First-principles data

amorphous Si3N4 with 4.3 NH2 and 4.3 NH per nm², etch step (*N)3Si(NH2) + HF(g) + HF(g) → (*N)3SiF + HF(g) + NH3(g) (HF replacing NH2, with a second HF as the proton's relay), one Si at the site coordinated before the step to N at 1.73, 1.73, 1.79 and 1.79 Å, 1.16 nm² simulation cell | r2SCAN+rVV10 (remark: a proton is already shared or passed in the adsorbed state; one patch of a glass that a learned potential made; one site of one small amorphous model; the surface is metastable, as it has a lower form) | ZPE correction to the coadsorption energy of the two reactant molecules before reaction 0.19 eV
geminal-silanol-terminated α-quartz SiO2(0001) (9.7 OH nm⁻²), etch step (*O)2SiF2 + HCl(g) + NH3(g) → (*O)SiClF2 + *OH + NH3(g) (HCl breaking the Si-O back bond, with NH3 as the proton's relay), 1.44 nm² supercell | r2SCAN+rVV10 (remark: a proton is already shared or passed in the adsorbed state) | ZPE correction to the coadsorption energy of both molecules before reaction 0.28 eV